Computed values

Formula; System; Theory; Remark; ΔE_seg, most stable site, referenced to the like site in bulk CoSi2 (negative for binding) [eV]
P substituting for Si at the Σ5 (310)[001] symmetric tilt grain boundary in fluorite CoSi2; 1.12 solute atoms per nm²; r2SCAN meta-GGA; "not checked against measurements; a lower structure may exist"; -0.59